DFT results

In2 La1 Pd1 Si1 (I4mm, tetragonal) by BLYP (remark: doubtful: it includes the strain energy of another functional's geometry) -> E<sub>f</sub> -0.5 eV/atom
Ni2 Si3 V1 (R3m, rhombohedral) by HSE06 (remark: doubtful: it includes the strain energy of another functional's geometry) -> E<sub>f</sub> -0.4 eV/atom
In1 Ni4 (Imma, orthorhombic) by r²SCAN+rVV10 -> E<sub>f</sub> 0.0 eV/atom
Co2 Cu3 Zr3 (P-62m, hexagonal) by r2SCAN -> E<sub>f</sub> -0.2 eV/atom